DFT results

Crystal; Symmetry; System; Functional; Remark; Isotropic ⁷⁷Se hyperfine coupling constant [MHz]; ⁷⁷Se dipolar hyperfine constant T (A∥ = A_iso + 2T) [MHz]
alpha-quartz SiO2; #154; Se dopant on an O site (SeO), charge +1, spin 1/2, about C1 symmetry, nucleus: Se with 2 Si at 2.28 to 2.30 Å, part of the defect and with the most spin; DD-PBE0 on HSE06 geometries; the isotropic part lacks core polarization; 10.4; 446